Calculated properties

[MACE-MPA-0 (machine-learned potential)] HfTi₂CrC₄ [Cm, monoclinic]: volume = 10.2 Å³ per atom
[MS0] Ru2CoNi2Al3 [R3m]: density of states within about 0.4 eV of the Fermi level = 0.648 states/eV per atom, spin polarisation near the Fermi level = -49.19 %, largest spin moment on one atom = 2.009 μB
[DFT-HSE06] TiMg₂GeO₆ [C2/m, monoclinic], 1 + 1 superlattice: theoretical band gap = 3.91 eV
[DFT (LDA)] Mg₂SrBaSi₂ [P4mm, tetragonal]: theoretical band gap = 0.00 eV
[DFT-HSE06] LaYTa2O8 [Cm], 1 + 1 superlattice: energy of formation = -3.38 eV per atom
[DFT-r2SCAN] AuCoCaSiGe [P4̄m2, tetragonal], 2 + 2 superlattice: density of states within about 0.4 eV of the Fermi level = 0.419 states/eV per atom, spin polarisation near the Fermi level = -9.22 %, largest spin moment on one atom = 1.544 μB
[DFT-PBEsol] Ti₃Zr₃CN₂ [P3̄1m, trigonal], 2 + 2 superlattice: net moment = 0.04 μB per atom
[mBEEF] AuCdTi₄ [Pmmn, orthorhombic], 2 + 2 superlattice: density of states within about 0.4 eV of the Fermi level = 0.882 states/eV per atom